formula  symmetry  system  method  remark  energy of formation [eV]
rhombohedral BN  -  neutral He_i center, supercell of 50 atoms, under boron-rich conditions  r2SCAN+rVV10  -  1.12
As2Se3  No. 12  neutral V_Se center (site 2 of 3), supercell of 30 atoms, under arsenic-rich conditions  PET-OMat-S+D3(BJ) (machine-learned potential)  doubtful: the cell's symmetry or starting geometry may have kept it from a lower structure  1.23
Sc2Mn3Al  No. 166  neutral V_Mn center, supercell size: 24 atoms, reference: pure elements  DFT-HSE06  doubtful: it includes the strain energy of another functional's geometry  0.48
Ni5Ge3  No. 193  neutral V_Ni center (5-fold site), supercell of 32 atoms, under nickel-rich conditions  DFT-HSE06  doubtful: it includes the strain energy of another functional's geometry  0.65
ordered Sn0.125Ge0.625Si0.25  No. 6  neutral Si_Sn center, supercell size: 32 atoms, reference: pure elements  DFT-PBEsol  -  -0.32
ordered Ga0.75Al0.25Sb  No. 20  neutral V_Ga center (site 1 of 2), supercell size: 32 atoms, reference: pure elements  DFT-HSE06  doubtful: it includes the strain energy of another functional's geometry  3.21
Ti3ZnCN  No. 164  neutral V_N center, supercell size: 48 atoms, reference: pure elements  vdW-DF2  doubtful: it includes the strain energy of another functional's geometry  3.52
LiTi3O6  No. 146  neutral V_Ti center (site 2 of 3), supercell size: 40 atoms, reference: pure elements  r2SCAN+rVV10  doubtful: it includes the strain energy of another functional's geometry  3.14